r2SCAN gives Hf2GaC (hafnium gallium carbide) in R-3m, No. 166 (remark: metallic, and in good metals electrons carry most of the heat) an electronic thermal conductivity by Wiedemann Franz at 300 K of 41 W/(m K), a bulk over shear modulus of 1.46, a longitudinal sound speed of 4.99 km/s, a transverse sound speed of 2.99 km/s, a mean sound speed of 3.30 km/s, a Debye temperature of 389 K and a minimum lattice thermal conductivity of 0.96 W/(m K).
r2SCAN gives the Y-Ni-Zn compound YNiZn4 in P-6m2, No. 187 (remark: metallic, and in good metals electrons carry most of the heat) an electronic thermal conductivity by Wiedemann Franz at 300 K of 27 W/(m K), a bulk over shear modulus of 1.99, a longitudinal sound speed of 4.93 km/s, a transverse sound speed of 2.71 km/s, a mean sound speed of 3.02 km/s, a Debye temperature of 358 K and a minimum lattice thermal conductivity of 0.92 W/(m K).
r2SCAN gives La2Rh2Ge (lanthanum rhodium germanide) in C2/c, No. 15 (remark: metallic, and in good metals electrons carry most of the heat) an electronic thermal conductivity by Wiedemann Franz at 300 K (PBEsol) of 5.2 W/(m K), a bulk over shear modulus of 4.02, a longitudinal sound speed of 3.85 km/s, a transverse sound speed of 1.67 km/s, a mean sound speed of 1.88 km/s, a Debye temperature of 200 K and a minimum lattice thermal conductivity of 0.51 W/(m K).
r2SCAN predicts that the Zr-Rh-Pd-Cu compound ZrRhPdCu in Pmmm, No. 47 (remark: metallic, and in good metals electrons carry most of the heat) has an electronic thermal conductivity by Wiedemann Franz at 300 K of 47 W/(m K), a bulk over shear modulus of 2.26, a longitudinal sound speed of 5.43 km/s, a transverse sound speed of 2.87 km/s, a mean sound speed of 3.20 km/s, a Debye temperature of 386 K and a minimum lattice thermal conductivity of 1.0 W/(m K).
r2SCAN gives Sm3Rh2 in R-3 (remark: metallic, and in good metals electrons carry most of the heat) an electronic thermal conductivity by Wiedemann Franz at 300 K of 4.3 W/(m K), a bulk over shear modulus of 3.62, a longitudinal sound speed of 3.30 km/s, a transverse sound speed of 1.48 km/s, a mean sound speed of 1.67 km/s, a Debye temperature of 172 K and a minimum lattice thermal conductivity of 0.41 W/(m K).
r2SCAN predicts that the Mg-Zr-Ag-Au compound MgZrAgAu in F-43m, No. 216 (remark: metallic, and in good metals electrons carry most of the heat) has an electronic thermal conductivity by Wiedemann Franz at 300 K of 28 W/(m K), a bulk over shear modulus of 2.99, a longitudinal sound speed of 4.22 km/s, a transverse sound speed of 2.03 km/s, a mean sound speed of 2.28 km/s, a Debye temperature of 256 K and a minimum lattice thermal conductivity of 0.65 W/(m K).
r2SCAN predicts that Mg2Pd3Sb (magnesium palladium antimonide) in P-3m1, No. 164 (remark: metallic, and in good metals electrons carry most of the heat) has an electronic thermal conductivity by Wiedemann Franz at 300 K of 42 W/(m K), a bulk over shear modulus of 3.15, a longitudinal sound speed of 4.47 km/s, a transverse sound speed of 2.11 km/s, a mean sound speed of 2.37 km/s, a Debye temperature of 277 K and a minimum lattice thermal conductivity of 0.74 W/(m K).
r2SCAN predicts that the Ir-Cu-Al compound Ir5CuAl4 in P4/mmm, No. 123 (remark: metallic, and in good metals electrons carry most of the heat) has an electronic thermal conductivity by Wiedemann Franz at 300 K of 110 W/(m K), a bulk over shear modulus of 1.89, a longitudinal sound speed of 5.50 km/s, a transverse sound speed of 3.06 km/s, a mean sound speed of 3.41 km/s, a Debye temperature of 428 K and a minimum lattice thermal conductivity of 1.2 W/(m K).
r2SCAN predicts that ThP in Fm-3m (remark: metallic, and in good metals electrons carry most of the heat) has an electronic thermal conductivity by Wiedemann Franz at 300 K of 52 W/(m K), a bulk over shear modulus of 2.02, a longitudinal sound speed of 4.73 km/s, a transverse sound speed of 2.58 km/s, a mean sound speed of 2.88 km/s, a Debye temperature of 292 K and a minimum lattice thermal conductivity of 0.64 W/(m K).
r2SCAN gives TbRu3B2 in P6/mmm (remark: metallic, and in good metals electrons carry most of the heat) an electronic thermal conductivity by Wiedemann Franz at 300 K of 20 W/(m K), a bulk over shear modulus of 2.13, a longitudinal sound speed of 6.14 km/s, a transverse sound speed of 3.30 km/s, a mean sound speed of 3.68 km/s, a Debye temperature of 466 K and a minimum lattice thermal conductivity of 1.3 W/(m K).
r2SCAN predicts that MgZrGa2 in P4/mmm (remark: metallic, and in good metals electrons carry most of the heat) has an electronic thermal conductivity by Wiedemann Franz at 300 K of 81 W/(m K), a bulk over shear modulus of 1.40, a longitudinal sound speed of 5.52 km/s, a transverse sound speed of 3.34 km/s, a mean sound speed of 3.69 km/s, a Debye temperature of 421 K and a minimum lattice thermal conductivity of 0.99 W/(m K).
r2SCAN predicts that the Y-Ni-Cu-Zn compound YNiCuZn in R3m, No. 160 (remark: metallic, and in good metals electrons carry most of the heat) has an electronic thermal conductivity by Wiedemann Franz at 300 K of 50 W/(m K), a bulk over shear modulus of 2.49, a longitudinal sound speed of 4.55 km/s, a transverse sound speed of 2.33 km/s, a mean sound speed of 2.61 km/s, a Debye temperature of 303 K and a minimum lattice thermal conductivity of 0.78 W/(m K).